Simulation summary

Formula	Space group	Case	Functional	Remark	Result	measured
AgAsAuO8PSr2	Amm2	-	r²SCAN	-	mean electronic relative permittivity 3.536; long-wavelength refractive index (mean over directions) 1.880	-
Fr2I6InLu	Fm-3m	-	r2SCAN+D3(BJ)-ATM	-	mean electronic relative permittivity 4.009; long-wavelength refractive index (mean over directions) 2.002; birefringence (extraordinary less ordinary index) 0.000	-
O2Sn	Pbca	-	N12	doubtful	mean electronic relative permittivity 5.434; long-wavelength refractive index (mean over directions) 2.331	O2Sn (cassiterite, P42/mnm): refractive index 2.04 (single crystal, at 589 nm, mean of the principal indices); O2Sn (rutile, P42/mnm): electronic permittivity 4
AlInO6W	P312	+2% biaxial strain in the (10-10) plane	r2SCAN+D3(BJ)	-	mean electronic relative permittivity 5.309; long-wavelength refractive index (mean over directions) 2.304	-
AsAuCsK	Ama2	-	GGA-PBEsol	doubtful	mean electronic relative permittivity 7.476; long-wavelength refractive index (mean over directions) 2.734	-
Ba3LaO9Y3	R3	-	GGA-PBEsol	-	mean electronic relative permittivity 4.290; long-wavelength refractive index (mean over directions) 2.071; birefringence (extraordinary less ordinary index) 0.015	-
Ca2ThTe2S2	Cmmm	-	r²SCAN	doubtful: two programs disagree under PBEsol	mean electronic relative permittivity 6.128; long-wavelength refractive index (mean over directions) 2.476	-
AgF6HfK	P312	-	EV93	-	mean electronic relative permittivity 2.054; long-wavelength refractive index (mean over directions) 1.433; birefringence (extraordinary less ordinary index) -0.064	-